Calculated properties

amorphous InGaZnO4 of low density (5.53 g/cm³), Ga atom (bonded to 4 O; 3.89 Å from the defect) at an O vacancy holding one H (charge -1; as H on metal; the missing O was bonded to 1 In and 2 Ga; nearest metals Ga at 1.6 Å, In at 2.3 Å, Ga at 2.6 Å, Zn at 3.5 Å and Ga at 3.5 Å) by LAK on r2SCAN geometries (remark: such values missed their lab check; a learned potential made the glass; metals trap two of the electrons, and in HSE06 such forms are almost never as stable as charge +1; includes a lasting rearrangement of the glass) -> ⁷¹Ga NMR quadrupolar coupling parameter C_Q -14.9 MHz